Calculated properties

Crystal; Symmetry; System; Functional; Remark; Result
Si; Ia-3; point defect N_i[0], 32-atom supercell; r2SCAN; -; calculated gap between filled and empty levels 0.000 eV
GaInSb2; P3m1; -; PBE+SOC; -; calculated gap between filled and empty levels 0.000 eV
In2CS; P3m1; point defect Sn_In (4-fold site), ε_biaxial = +1%, strain plane (0001) in the ordered-cell basis, Sn doping level 25%; PBEsol; -; calculated gap between filled and empty levels 0.000 eV
ordered Ge0.75Si0.25O2; P2/m; point defect N_O (site 3 of 4), 12.5% N substitution; PBEsol; -; calculated gap between filled and empty levels 0.347 eV
HgCd3S3Se; P3m1; point defect Sb_Cd (site 2 of 3), 1 out of 12; PBE; -; calculated gap between filled and empty levels 0.000 eV
AlGaIn2Sb4; P-4m2; point defect Ti_Ga, 1 out of 4; PBEsol; -; "calculated gap between filled and empty levels 0.000 eV; calculated widest gap near the Fermi level 0.241 eV"
MoW3S4Se4; Pmm2; point defect V_W[0] (site 1 of 3), 24-atom supercell; PBE+D3(BJ); doubtful: the moment doesn't fit the electron count, so bands are partly filled on this k-mesh; calculated gap between filled and empty levels 0.000 eV
Al3Ga2As3Sb2; Cm; point defect V_As[0] (site 3 of 3), 30-atom supercell; r2SCAN; -; calculated gap between filled and empty levels 0.000 eV
HfTe2; Fd-3m; In substituting for Hf, 1 in 16; PBE; -; calculated gap between filled and empty levels 0.000 eV
ordered Mg0.5Hg0.5Se; P3m1; point defect Sb_Se (next to 1 Hg and 3 Mg), 25% Sb substitution; PBE; -; calculated gap between filled and empty levels 0.000 eV
MgAu2TiGe2; R3m; Sb substituting for Ge (10-fold site), 1 in 8; PBEsol; -; calculated gap between filled and empty levels 0.000 eV
Al2NP; R3m; point defect Se_P, 1 in every 7, with -1.5% equibiaxial strain parallel to (0001) in the ordered crystal's frame; PBEsol; -; "calculated gap between filled and empty levels 0.000 eV; calculated widest gap near the Fermi level 0.335 eV"